Calculated properties

Task: estimate the r²SCAN+U result for CuVO₂ (#12).
Answer: average volume per atom 11.3 A^3/atom

Task: estimate the r2SCAN result for RaIn₄Se₇ (#31).
Answer: shear modulus μ 9 GPa and Young's modulus of elasticity 25 GPa

Task: estimate the r2SCAN result for Cs4K3GaAs2 (C2/m).
Answer: shear modulus μ 2 GPa and Young's modulus of elasticity 5 GPa

Q: What does r2SCAN give for Zr8ON7 (Fm-3m)?
A: The heat of formation is -2.03 eV atom⁻¹.

Q: What does r²SCAN+rVV10 give for Li₂B (#160)?
A: The shear modulus μ is 21 GPa and the Young's modulus of elasticity is 52 GPa.

Task: estimate the HSE06 result for antiperovskite Ca₃BiN (#221).
Answer: theoretical minimum direct band gap 1.05 eV

Q: What does r2SCAN give for a (022̄1) slab of sodium fluorotitanate (#146)?
A: The specific surface energy is 0.34 J/m².

Task: estimate the r²SCAN+U result for CuMg₂O₃ (#71).
Answer: theoretical bandgap 1.14 eV